## cubic HgTe(110) surface [F-43m], t_film = 13.8 Å
MACE-MPA-0 (machine-learned potential) results
surface energy σ: 0.10 J/m²

## cubic MnFe(110) surface [Pm-3m], t_film = 7.8 Å
MACE-MPA-0 (machine-learned potential) results
surface energy σ: 2.37 J/m²

## rhombohedral La2IrAgSb2(11-20) surface [R3m], t_film = 7.1 Å
DFT-PBE results
surface energy σ: 0.75 J/m²

## alpha-cristobalite SiO2 [P43212], (100) surface, 7.6 Å film
MACE-MPA-0 (machine-learned potential) results
surface energy σ: 0.52 J/m²
expt.: SiO2 (amorphous): mean surface energy = 0.27 J/m² (surface enthalpy)

## YRu2Si2 [I4/mmm], (100) surface, 4.1 Å film
WC results
remark: doubtful: it includes the strain energy of another functional's geometry
surface energy σ: 2.38 J/m²

## rhombohedral Al4C3(11-20) surface, t_film = 5.0 Å
SevenNet-l3i5 (machine-learned potential) results
surface energy σ: 1.76 J/m²

## MgZnSe2 [P3m1], (11-20) surface, 8.2 Å film
DFT (LDA) results
remark: doubtful: it includes the strain energy of another functional's geometry
surface energy σ: 0.48 J/m²

## L10 AuCu(110) surface, t_film = 8.0 Å
DFT-PBEsol results
surface energy σ: 1.42 J/m²